Simulation summary

AgCuHgSiS<sub>4</sub> (I-4), substitutional Cl impurity at the S site, sublattice concentration 1/16 | r2SCAN | unit-cell parameter a 5.708 Å | cell length c 10.41 Å | average nearest-neighbor distance at the 4-coordinate dopant site 2.852 Å | atomic volume change ΔΩ/Ω<sub>0</sub> 2.493 %
Zr-Pt compound Zr<sub>3</sub>Pt<sub>5</sub> (P4/mmm), substitutional Na impurity at the Zr site (14-fold site), sublattice concentration 1/12 | r2SCAN+SOC | density of states within about 0.4 eV of the Fermi energy 0.499 states/eV per atom
CaNi<sub>3</sub>Si<sub>2</sub> (calcium nickel silicide) (P6/mmm), substitutional Sr impurity at the Ca site, sublattice concentration 1/6 | PBEsol | substitution energy 0.65 eV
palmierite-type Ba<sub>3</sub>Nb<sub>2</sub>O<sub>8</sub>, substitutional Sc impurity at the Nb site, sublattice concentration 1/4 | RS-DDH | calculated widest gap in the density of states around E<sub>F</sub> 3.987 eV | calculated E<sub>LUMO</sub> − E<sub>HOMO</sub> 1.844 eV | total magnetic moment per cell 2 Bohr magnetons | maximum spin magnetic moment on a single atom 0.592 Bohr magnetons
Co-Ni compound CoNi<sub>2</sub> (I4<sub>1</sub>/amd), (001) surface plane, t<sub>film</sub> = 10.3 Å | BEEF-vdW | work function 4.87 eV
In<sub>4</sub>GaAsSb<sub>4</sub> (Imm2) | PET-MAD-S 1.6 (machine-learned potential) | incompressibility 46 GPa
Li<sub>2</sub>EuGeS<sub>4</sub> (I-42m), (100) surface plane, t<sub>film</sub> = 13.0 Å | r2SCAN | EA 4.07 eV
AcScO3 (R-3c), neutral Ac vacancy, 40-atom cell | optB88-vdW | total magnetic moment per cell 2.927 Bohr magnetons | maximum spin magnetic moment on a single atom 0.171 Bohr magnetons